According to DFT-PBEsol, a substitutional Ga atom (Ga(Si)) in hexagonal diamond Si (Ga doping level: 6.25%) has a unit-cell parameter a of 3.827 Å and a unit-cell parameter c of 6.402 Å. At the DFT-PBEsol level, a neutral Bi vacancy in half-Heusler MgCuBi (F-43m) (24-atom cell, from the pure elements) shows a formation energy E_f of 2.5 eV. At the DFT (LDA) level, a neutral Hf vacancy in HfSTe (P3m1) (27-atom cell, from the pure elements) (remark: doubtful: it includes the strain energy of another functional's geometry) shows a formation energy E_f of 4.7 eV. According to PBE+D3(BJ), TiMoS4 (P-6m2, No. 187) has a unit-cell parameter a of 3.217 Å and a unit-cell parameter c of 11.87 Å. At the DFT-PBE level, HfVSe4 (P2/m, No. 10) shows a DOS near E_F (about ±0.2 eV) of 0.430 states/eV per atom, an electron spin polarization in an energy window around E_F of 71.73 % and a largest local magnetic moment (spin contribution) of 1.629 μ_B. According to PET-OMat-S (machine-learned potential), the (1 1 0) surface plane of D03 Mn3Ga (6.0 Å thin film) (remark: not the ground state) has an E_surf of 1.7 J/m2. At the PW91 level, a neutral native Ga interstitial (Ga(i)) in Ga3AsSb2 (P3m1, No. 156) (periodic cell with 24 atoms) shows a DOS near E_F (about ±0.4 eV) of 0.124 states/eV per atom. According to WC, the (101) surface of PtS (P42/mmc) (12.1 Å film) has a valence band maximum below the vacuum level of 5.4 eV. At the SCAN level, Zn2SnSiO6 (R3) shows a hole conductivity effective mass (directional harmonic mean) of 2.119 mₑ. According to DFT-PBE, InGaS3 (R32, No. 155) (remark: doubtful: it includes the strain energy of another functional's geometry) has an E_f of -0.5 eV/atom. According to DFT (LDA), HfPtSSe3 (Cm, No. 8) has a theoretical band-gap energy of 0.2 eV. At the DFT-r2SCAN level, a neutral Pd-on-Hf antisite defect (Pd(Hf)) (site 2 of 2) in Ni3Ti-type HfPd3 (periodic cell with 32 atoms) shows a DOS near E_F (about ±0.4 eV) of 0.265 states/eV per atom. According to WC, Hf2PdAl3 (R-3m, No. 166) has a DOS near E_F (about ±0.4 eV) of 0.797 states/eV per atom. At the DFT-PBEsol level, Hf on the Ti site (Hf(Ti)) in Zr3Ti2Si3 (P63/mcm, No. 193) (1 out of 8) shows a DOS near E_F (about ±0.4 eV) of 0.574 states/eV per atom. At the PET-OMat-S (machine-learned potential) level, W4Cr (R-3m, No. 166) shows a bulk elastic modulus of 275 GPa. According to DFT-PBEsol, VTaO4 (Pmma) has a density ρ of 4.606 g cm⁻³, a mean NN distance of 1.859 Å, a unit-cell parameter a of 3.884 Å, a lattice constant b of 6.140 Å, a unit-cell parameter c of 8.946 Å and a mean Ta–neighbor distance (5 nearest neighbors) of 1.957 Å.